Calculated properties

According to DFT-r2SCAN, L10 NiPt (#123) has a C$_{11}$ of 373 GPa, a C$_{12}$ of 156 GPa, a C$_{13}$ of 189 GPa, a C$_{33}$ of 296 GPa, a C$_{44}$ of 137 GPa and a C$_{66}$ of 82.1 GPa.

According to r²SCAN+U, F$_{2}$Mn$_{3}$O$_{4}$ (#2) has a C$_{11}$ of 270 GPa, a C$_{12}$ of 137 GPa, a C$_{13}$ of 130 GPa, a C$_{22}$ of 251 GPa, a C$_{23}$ of 111 GPa and a C$_{33}$ of 329 GPa.

At the DFT-r2SCAN level, monoclinic BaCO3 (P21/m) shows a C$_{46}$ of -4.6 GPa.

According to DFT-r2SCAN, AgAu2Zn (P4/mmm) has a C$_{11}$ of 145 GPa, a C$_{12}$ of 117 GPa, a C$_{13}$ of 126 GPa, a C$_{33}$ of 141 GPa, a C$_{44}$ of 50.1 GPa and a C$_{66}$ of 31.9 GPa.